Simulation summary

Compound & Space group & System & Functional & Remark & Result & expt. \\
\hline
monoclinic BaSrTi$_{2}$O$_{6}$ & Pm & -3% uniaxial strain along [100] & rigid-ion Morse (force field) & - & V/N 12.4 Å³/atom & - \\
double perovskite Ba$_{2}$ScNbO$_{6}$ & Fm$\bar{3}$m & - & CHGNet 0.3.0 (machine-learned potential) & - & V/N 14.5 Å³/atom & - \\
trigonal Ba$_{2}$TiMoS$_{6}$ & P$\bar{3}$m1 & - & MACE-MPA-0 (machine-learned potential) & - & lowest optical phonon frequency at Γ (imaginary shown as negative) -60.57 1/cm & - \\
hexagonal CsLaTi$_{2}$S$_{6}$ & P$\bar{6}$m2 & at 4.5 GPa & GGA-PBE & - & D(E) averaged from about 0.2 eV below to about 0.2 eV above E$_{F}$ 0.281 states/eV per atom & - \\
rhombohedral CoPt & R$\bar{3}$m & at 4 GPa & GGA-PBEsol & - & density ρ 16.42 g/cm^3; average distance from each atom to its closest neighbor 2.607 angstrom; shortest Pt nearest-neighbor distance 2.607 angstrom & CoPt (P4/mmm) at ambient pressure: density 15.7 g/cm³ (permanent-magnet alloy, 76.7 wt% Pt) \\
trigonal Hf$_{2}$NbO$_{6}$ & P$\bar{3}$m1 & +3% biaxial strain in the (0001) plane, other dimensions held & r²SCAN & - & mean in-plane stress (negative in compression) 15.68 GPa & - \\
orthorhombic Nb$_{2}$MoReS$_{8}$ & Pmm2 & +1.6% uniaxial strain along [100], other dimensions held & TPSS & - & D(E) averaged from about 0.4 eV below to about 0.4 eV above E$_{F}$ 0.239 states/eV per atom & - \\
monoclinic MgNiO$_{2}$ & C2/m & +1.5% biaxial strain in the (001) plane & r²SCAN+rVV10 & - & largest atomic spin magnetic moment 1.667 μB & - \\
wurtzite LiCl & - & - & HSE06 & - & computed VBM–CBM gap 7.34 eV & LiCl (rock-salt, Fm-3m): band gap 9.5 eV (approximate) \\
SnBi$_{2}$Te$_{4}$ & - & free-standing 2D crystal & revPBE & - & electron affinity 4.17 eV & - \\
bunsenite (NiO) & - & - & GGA-PBE & not the ground state; doubtful & polycrystalline P-wave velocity 5.981 km/s & longitudinal speed of sound 6.58 km/s (298 K) \\
BiScAl2O6 & I-42m & at 16 GPa & GLLB-SC & - & m$_{e}$* 0.37 mₑ & - \\